Compound, Space group, Theory, Result
TiTaFe2Ir2Al2, P-4m2, r2SCAN meta-GGA, computed SOC-corrected band gap 0.00 eV
MoPd3Pt3, P63/m, r2SCAN meta-GGA, ⟨q_Bader⟩(Mo) 1.27 e; ⟨q_Bader⟩(Pd) -0.02 e; ⟨q_Bader⟩(Pt) -0.41 e
Mg3Ag3Ga2, P-62m, r2SCAN meta-GGA, average volume per atom 18 Å³ per atom
La4AgAl, P21/m, r2SCAN meta-GGA, real part of the dielectric function at 633 nm -10; imaginary part of the dielectric function at 633 nm 23
FeClO2, P2/c, r2SCAN+U shifted to the HSE06 gap, "refractive index n for 589 nm light polarised almost normal to the a–b plane 2.38; b-axis refractive index at 589 nm 2.45; n (λ = 589 nm, E at 8° to a) 3.69"
NaAtO2F2, Cmcm, r2SCAN meta-GGA, "density-of-states mass of conduction electrons 3.0 m_0; NC (300 K) 1.3e+20 cm^-3; energy separation between the two lowest conduction bands 0.10 eV; mh 2.3 m_0; m*_DOS,h 15 m_0; valence-band effective DOS at room temperature 1.5e+21 cm^-3"
Ba4MnN4, P-1, r2SCAN meta-GGA, magnetization M 0.0 μB/atom
NbCo3B2, P6/mmm, r2SCAN meta-GGA, magnitude of e²qQ/h at the Co site 6.71 MHz; Co NQR frequency ν_NQR (highest line) 1.44 MHz; Vzz(B) -0.70 ×10²¹ V/m²; B quadrupolar asymmetry parameter ηQ 0.00; magnitude of e²qQ/h at the B site 0.686 MHz; B NQR frequency ν_NQR (highest line) 0.343 MHz
Y2MgZn2, Cmmm, r2SCAN meta-GGA, ratio of absorption cross-section to particle volume for a small sphere suspended in water at wavelengths of 400 to 700 nm 26 μm²/μm³; ratio of absorption cross-section to particle volume for a small sphere suspended in water at wavelengths of 700 to 1350 nm 7.1 μm²/μm³
Mg3HfPt2, Pmc21, r2SCAN meta-GGA, ⟨q_Bader⟩(Mg) 1.54 e; ⟨q_Bader⟩(Hf) 1.67 e; ⟨q_Bader⟩(Pt) -3.15 e
La8RuIrPd2, P2/m, r2SCAN meta-GGA, La–Ru nearest-neighbor distance 2.84 angstrom; La–Ir nearest-neighbor distance 2.87 angstrom; La–Pd nearest-neighbor distance 2.90 angstrom
SrMgZnIn2, I4mm, r2SCAN meta-GGA, magnitude of e²qQ/h at the Mg site 5.05 MHz; Mg NQR frequency ν_NQR (highest line) 1.52 MHz; Vzz(Zn) -1.07 ×10²¹ V/m²; Zn quadrupolar asymmetry parameter ηQ 0.00; magnitude of e²qQ/h at the Zn site 3.15 MHz; Zn NQR frequency ν_NQR (highest line) 0.944 MHz
MgFe5Rh6, Immm, r2SCAN meta-GGA, ⟨q_Bader⟩(Mg) 1.60 e; ⟨q_Bader⟩(Fe) 0.66 e; ⟨q_Bader⟩(Rh) -0.82 e
CoIr3, C2/m, r2SCAN meta-GGA, elastic modulus c46 39.0 GPa
ordered Mg0.8Cd0.2Te, P3m1, r2SCAN+rVV10, average Bader volume per Mg atom 7.6 Å^3; average Bader volume per Cd atom 24.2 Å^3; average Bader volume per Te atom 56.3 Å^3
Sr3Au3In8, Immm, r2SCAN meta-GGA, hyperbolic spectral bandwidth Δ(ħω) 0.00 eV; ⟨ε2^inter⟩ (800–2500 nm) 41